Simulation summary

Formula	System	Functional	Minimum bond angle θ(C–Co–P) [degrees]	Maximum C–Co–P valence angle [degrees]	θ(N–Co–P) [degrees]
gaseous Co(CO)2(NO)(PH3)⁻	doublet, anion of: dicarbonyl(nitrosyl)(phosphine)cobalt	ωB97X-D3(BJ)	107	111	102